hydroxylated α-cristobalite SiO2(101) (single silanols, 4.9 OH/nm²), reaction O-Si(NCO)3* + H2O → O-Si(NCO)2(OH)* + HNCO (co-reactant's ligand exchange; following O-H* + Si(NCO)4 → O-Si(NCO)3* + HNCO; the grafted Si is bonded to one O of the surface), 1.63 nm² supercell; HSE06-D3(BJ)//r²SCAN+rVV10; calculated thin-slab Eg including surface states prior to reaction: 7.24 eV; E_HOMO − E_vac of the slab before the reaction step: -8.60 eV; energy of the slab's lowest unoccupied state relative to the vacuum level before reaction: -1.36 eV; calculated thin-slab band gap including surface states at the transition state: 6.77 eV; calculated final-state band gap Eg of the thin slab (with surface states, without any gas-phase product): 7.48 eV; vacuum-aligned highest occupied eigenvalue of the slab in the final state without any gas-phase product: -8.85 eV